First-principles data

HSE06 gives NiCo3Fe3 in I4mm, tetragonal (-1.2% biaxial strain in the (110) plane) a calculated band gap of 0.00 eV.

MACE-MPA-0 (machine-learned potential) predicts that pseudobrookite TiSc2O5 (+2.4% biaxial strain in the (001) plane) has an energy relative to the unstrained cell of 14.16 meV/atom and a mean in-plane stress, positive in tension of 7.075 GPa.

PET-OMat-S (machine-learned potential) gives ferrous molybdate in Cmcm, orthorhombic a shear modulus (Hill average) of 28.57 GPa, a Young's modulus (Hill average) of 72.45 GPa, a Poisson's ratio (Hill average) of 0.268, a longitudinal speed of sound in a polycrystal of 4.655 km/s, a transverse speed of sound in a polycrystal of 2.622 km/s and an elastic Debye temperature of 357.2 K.

PBEsol predicts that Co2IrZr3 in P-3m1, trigonal (on the lattice of Ti3IrCo2) has a calculated band gap of 0.00 eV.

MACE-MPA-0+D3(BJ) (machine-learned potential) predicts that AuLaSe2 in Pc, monoclinic (remark: without LO-TO splitting) has a highest zone-center phonon frequency of 249 cm-1.

BLYP predicts that Ir2P3N in P21 has a calculated smallest direct gap of 0.677 eV.

HSE06 gives Sn3Np in Pm-3m, cubic (+4.5% biaxial strain in the (001) plane) a density of states within about 0.4 eV of the Fermi level of 0.529 states/eV per atom and a largest spin moment on one atom of 3.924 μB. As measured, unstrained Sn3Np (AuCu3 type, Pm-3m) has an ordered moment of 0.29 μB (for Np, from Mössbauer effect, not neutrons).

PBEsol gives TiCoCuZn in F-43m a volume of 12.4 Å³/atom.